Computed values

r2SCAN run on PdNiGe2 in Pmn21, (100) surface, 3.6 Å film finished: work function = 5.0 eV
PBE run on Mo in Im3̄m, (001) slab, 9.4 Å film finished: work function = 3.9 eV; vs observed: work function = 4.5 eV (single crystal, (001) face, thermionic emission)
PBEsol run on MnP-type NiGe, (001) slab, 5.7 Å film finished: work function = 4.4 eV
PBEsol run on WIrO₄ in P2₁/c, (001) slab, 10.4 Å film finished: work function = 5.2 eV
optB88-vdW run on HfSi, (100)-oriented slab, about 14 Å thick, with Sc for the outermost Hf finished: work function = 2.6 eV
r2SCAN run on CoNiCu in I4mm, (110) slab, 5.3 Å film finished: work function = 4.7 eV
PBEsol run on AuAlSn₂ in P3̄m1, (112̄0) slab, 4.5 Å film finished: work function = 4.4 eV
PBEsol run on rutile CrO₂ in P4₂/mnm, (100) slab, 4.4 Å film finished: work function = 5.8 eV
PBEsol run on TiVO4 in Pmn21, (100) surface, 5.6 Å film finished: work function = 4.7 eV
r²SCAN+D3(BJ) run on AlBAsSb in R3m, (112̄0) slab, 5.8 Å film finished: work function = 5.1 eV
PBEsol run on TiGeSb in P4/nmm, (100) slab, 9.2 Å film finished: work function = 4.3 eV
LDA run on hexagonal WSi₂, (0001) slab, 6.6 Å film finished: work function = 4.5 eV; vs observed: WSi2 (I4/mmm): work function = 4.7 eV (300 K)
RPBE run on Mn₂Fe₂Co in C2/m, (100) slab, 5.7 Å film finished: work function = 3.6 eV
r2SCAN run on MnB, (001)-oriented slab, about 8 Å thick, with Cr for the outermost Mn (remark: doubtful) finished: work function = 4.7 eV
PBE run on Cu, (111) film, about 8 Å thick finished: work function = 4.7 eV
PBEsol run on MnP-type PtSi, (100) slab, 8.4 Å film finished: work function = 5.0 eV; vs observed: PtSi (Pnma): work function = 5.4 eV (300 K)
PBE+D3(BJ) run on CaSb₂ in P2₁/m, (010) slab, 10.7 Å film finished: work function = 4.0 eV
PBEsol run on MnBi in P6₃/mmc, (101̄0) slab, 14.6 Å film finished: work function = 4.3 eV
optB88-vdW run on ZrCl in R3̄m, two-dimensional crystal, 3 layers finished: work function = 4.1 eV
PBEsol run on ordered Ta₀.₅Nb₀.₅As₀.₅P₀.₅ in Imm2, (010) slab, 10.2 Å film finished: work function = 4.7 eV
PBEsol run on HfPtSi in Pnma, (010) slab, 3.9 Å film finished: work function = 4.5 eV
LDA run on Mo₃B₂ in P4/mbm, (100) slab, 12.0 Å film finished: work function = 4.7 eV
PBEsol run on InBi, (100)-oriented slab, about 12 Å thick, with As for the outermost Bi finished: work function = 4.3 eV
PBE run on ordered MnPS₁.₅Te₁.₅ in Cm, two-dimensional crystal, 1 layer (remark: doubtful) finished: work function = 5.1 eV